Calculated properties

Formula; Space group; Method; Remark; Highest phonon wavenumber at q = 0 (without LO–TO splitting) [cm-1]
barium zirconium trisulfide; P6_3/mmc, No. 194; PET-OMat-S (machine-learned potential); without LO-TO splitting; 354